First-principles data

When ordered ZnTe0.25Se0.75 (space group #160) is calculated with HSE, the calculated E_g (direct) is 1.48 eV. When ordered Ba2GeTe2.5Se1.5 (space group #1) is calculated with HSE, the calculated E_g (direct) is 1.45 eV and the calculated band gap including spin-orbit coupling is 1.30 eV. We ran HSE on Y4In2O9 (yttrium indium oxide) (space group #14) and found that its calculated E_g (direct) is 3.75 eV and its calculated band gap including spin-orbit coupling is 3.75 eV. We ran r²SCAN on La3Mo4O16F (space group #2) and found that its calculated E_g (direct) is 4.01 eV. We ran HSE on Ho2SiBr2 (space group #166) (remark: 4f levels left out) and found that its calculated E_g (direct) is 0.82 eV. When ordered Mg0.2Zn0.8S (space group #82) is calculated with HSE, the calculated E_g (direct) is 3.64 eV. When Ba3SiS5 (space group #62) is calculated with HSE, the calculated E_g (direct) is 3.82 eV and the calculated band gap including spin-orbit coupling is 3.80 eV. When La2TiO5 (lanthanum titanium oxide) (space group #62) is calculated with HSEsol, the calculated E_g (direct) is 5.34 eV, the calculated band gap including spin-orbit coupling is 5.19 eV, the mass per unit volume is 5.60 g/cc and the E_compound − E_competing phases is -23 meV/atom. Measurements on it find a density of 5500 kg/m³, or 5.5 g/cm³.